DFT results

3-layer stack of H-MoTe2 in AbA CaC AcA stacking, atomic planes listed from the bottom, A/B/C for anions and a/b/c for cations by LDA (remark: not checked against measurements) → valence band maximum with respect to the top-surface vacuum level -4.986 eV, energy of the conduction band bottom with the top-side vacuum level set to zero -4.173 eV
SnSe2/Ga2Se3 heterobilayer with polar α-In2Se3-type Ga2Se3, 1×1 SnSe2 on the octahedral side of a 1×1 polar layer, the latter strained to match with its dipole pointing away from the interface by rev-vdW-DF2 (remark: not checked against measurements) → valence band maximum with respect to the top-surface vacuum level -6.146 eV, energy of the conduction band bottom with the top-side vacuum level set to zero -5.432 eV
an antiparallel bilayer of ZrS2 on H-MoTe2 in AbA CbA stacking, sites lettered from the bottom, anions in capitals, strained to a common lattice by HSE06 on r²SCAN+rVV10 geometries (remark: not checked against measurements) → VB edge position at K relative to E_vac on the upper side -5.450 eV, share of the VBM partial charge density in layer 1 from the bottom 100 %, share of the VBM partial charge density in layer 2 from the bottom 0.00 %, conduction band edge at M with respect to the vacuum level above the slab -5.223 eV, projected weight of the lowest-energy conduction band state on layer 1 from the bottom 3 %, projected weight of the lowest-energy conduction band state on layer 2 from the bottom 97 %
van der Waals stack of two oppositely oriented PtSe2 monolayers in the AbC AcB arrangement, atomic planes listed from the bottom, A/B/C for anions and a/b/c for cations by r²SCAN+rVV10 (remark: not checked against measurements) → valence band maximum with respect to the top-side vacuum level, at 0.24 of the Γ→K distance -5.403 eV, share of the VBM partial charge density in layer 1 from the bottom 52 %, share of the VBM partial charge density in layer 2 from the bottom 48 %, conduction band edge position E_c relative to the upper vacuum level, at 0.50 of the way from the zone center to M -4.555 eV, projected weight of the lowest-energy conduction band state on layer 1 from the bottom 46 %, projected weight of the lowest-energy conduction band state on layer 2 from the bottom 54 %
few-layer WS2 (5 layers, AbA BaB AcA BaB AbA stacking order), atomic planes listed from the bottom, A/B/C for anions and a/b/c for cations by optB86b-vdW (remark: not checked against measurements) → valence band maximum with respect to the top-surface vacuum level -5.306 eV, energy of the conduction band bottom with the top-side vacuum level set to zero -4.209 eV
bilayer of WSSe (Se-W-S from the bottom) on MoSSe (S-Mo-Se from the bottom) in AbA CaC stacking, stacking listed bottom to top, anions in uppercase, layers strained to a common in-plane lattice constant by rev-vdW-DF2 (remark: not checked against measurements) → valence band maximum with respect to the top-surface vacuum level -5.928 eV, energy of the conduction band bottom with the top-side vacuum level set to zero -4.584 eV
5-layer stack of BN in Ab Bc Ca Ab Bc stacking, atomic planes listed from the bottom, A/B/C for anions and a/b/c for cations by optB86b-vdW (remark: not checked against measurements) → valence band maximum with respect to the top-surface vacuum level -5.431 eV, energy of the conduction band bottom with the top-side vacuum level set to zero -1.553 eV
an antiparallel bilayer of SnS2 in AbC AcB stacking, at -2% biaxial strain, sites lettered from the bottom, anions in capitals by rev-vdW-DF2 with spin-orbit coupling (remark: not checked against measurements) → vacuum-aligned VBM (top-side vacuum, at fractional distance 0.27 from Γ to M) -6.727 eV, share of the VBM partial charge density in layer 1 from the bottom 57 %, share of the VBM partial charge density in layer 2 from the bottom 43 %, conduction band edge at M with respect to the vacuum level above the slab -5.443 eV, projected weight of the lowest-energy conduction band state on layer 1 from the bottom 38 %, projected weight of the lowest-energy conduction band state on layer 2 from the bottom 62 %